Calculated properties

1. reaction Rh(acac)(cod)* → Rh(cod)* + acac* on Rh(111), acac: acetylacetonate, cod: 1,5-cyclooctadiene: rev-vdW-DF2 (remark: this method missed its lab check) Ea from the adsorbed reactant 0.35 eV, apparent activation barrier, referenced to the gas-phase reactant -2.33 eV
2. an SnS-type monolayer of GeS, at +2% strain along the armchair axis with the other axis held, relaxed from a polar start: DFT (LDA) (remark: not checked against measurements) armchair component of the 2D stress (tension taken as positive) 0.55 N/m, zigzag-direction 2D stress (positive in tension) 0.58 N/m
3. Mo(110), with half a layer of O in threefold hollows (2×1), C atom (in C6H13S; bonded to 2 H and 2 C; C-C 1.52 to 1.53 Å) of reacted HexSH (split into C6H13S (on Mo) and H (on Mo)), coverage 0.89 per nm²: r2SCAN on r2SCAN+rVV10 geometries (remark: other products may be lower) net Bader charge of the carbon atom in the ground state 0.05 e, Bader charge on core-ionised C, counting the hole's positive charge -1.08 e, Bader electrons gained by the adsorbate upon core-hole creation (overestimates the charge transfer) 0.46
4. bilayer SnS2 stacked AbC AcB with one layer rotated in plane by 180°, under -4% biaxial strain, stacking listed bottom to top, anions in uppercase: HSE06-D3(BJ) on r2SCAN+rVV10 geometries (remark: not checked against measurements) electrostatic potential difference (vacuum above minus vacuum below) -2.4 mV
5. the gas-phase dissociative ionization e⁻ + HiPr-fmd → CH3CHNCHNHCH(CH3)2 + CH3⁺ + 2 e⁻, parent molecule: N,N'-diisopropylformamidine: r2SCAN-D4//ωB97X-D3(BJ) thermochemical threshold at 0 K 12.97 eV
6. aqueous-phase F⁻ attack that cleaves the Si–N bond of the SiN_x model cluster Si(OH)3-NH2, explicit solvation by 4 further H2O, 1 mol dm⁻³ etchant, by an associative mechanism: ωB97M-V/SMD//B3LYP-D4 (remark: this method missed its lab check) G_rel of the 3rd intermediate (adduct, T = 25 °C, zero at isolated reactants) 4.5 kJ mol⁻¹, ΔG(isolated reactants → Si–N cleavage TS4) at 25 °C 10.6 kJ mol⁻¹, relative free energy of the product complex (PC) at 25 °C, with the sum of the isolated reactants set to zero -28.6 kJ mol⁻¹
7. diamond cubic silicon, defect pair of a F interstitial defect and a F interstitial defect, charge 0, C2h symmetry, local vibrational mode: the 2nd highest of 2 found about its light atoms, shared by the defect's F and F: RPBE at r2SCAN's lattice (remark: further local modes may be missing) harmonic wavenumber for a supercell of 64 lattice sites with single-k-point sampling 530 cm⁻¹
8. clean (111) surface of copper, reaction MoOCl4 → MoOCl3* + Cl*, lateral cell area 0.88 nm², under 10 Pa of gas: transition-state theory on r2SCAN+rVV10 (remark: this method missed its lab check on sticking probabilities; the product can fall back, so it assumes a further step that takes 1 s) log10 of the site-normalized net reaction rate in s⁻¹ at 150 °C, with competing channels neglected 2.7, log10 of the site-normalized net reaction rate in s⁻¹ at 250 °C, with competing channels neglected 2.3, log10 of the site-normalized net reaction rate in s⁻¹ at 350 °C, with competing channels neglected 2.0, log10 of the site-normalized net reaction rate in s⁻¹ at 450 °C, with competing channels neglected 1.8
9. hafnium dioxide (space group Pca2_1, No. 29), N incorporated on the O sublattice, charge +2, spin 1/2, on the O site with 3 Hf at a mean 2.10 Å, about C1 symmetry, nucleus: Hf with 7 O at 2.03 to 2.42 Å, 3.22 Å from the atom with the most spin: PBEsol on HSE06 geometries (remark: the electron may be partly the host's own; the isotropic part lacks core polarization) isotropic component of the ¹⁷⁷Hf hyperfine tensor 20.8 MHz, axial hyperfine constant b of hafnium-177 with A∥ = a + 2b 2.57 MHz
10. the gas-phase dissociative ionization e⁻ + WCp(CO)(NO) → WCp(NO)⁺ + CO + 2 e⁻: r2SCAN-D4//ωB97X-D3(BJ) (remark: not checked against measurements; the double hybrid and the other functionals disagree; a ground state's spin is unsure) thermochemical threshold at 0 K 9.25 eV
11. SrSnO3 (perovskite), biaxially strained (110) film, ε = +2%, Pnma structure: DFT-PBEsol (remark: not checked against measurements) lowest optical phonon frequency at q = 0 (20-atom cell, no non-analytic correction) 97 cm⁻¹, highest Γ-point optical phonon frequency (20-atom cell, without LO-TO splitting) 684 cm⁻¹
12. gas-phase reaction Ti(iPr)(NMe2)3 → Ti(NMe2)3 + iPr: ωB97M-V//PBE0-D3(BJ) (remark: unsure, as CCSD(T) disagrees) reaction enthalpy for bond cleavage at 298 K 224.9 kJ mol⁻¹, Gibbs free energy of reaction at 298 K and 1 bar 167 kJ mol⁻¹, Gibbs free energy of reaction at 500 K and 1 bar 127 kJ mol⁻¹, Gibbs free energy of reaction at 700 K and 1 bar 89 kJ mol⁻¹